Within G₀W₀@r2SCAN (with r2SCAN's spin-orbit coupling added), ordered GaSn0.5Si0.5S3 [Fdd2] is found to have a calculated lowest direct energy gap at the G0W0 level including spin–orbit interaction of 2.85 eV and a calculated offset of the smallest direct gap above the band gap in G0W0 with SOC of 0.00 eV.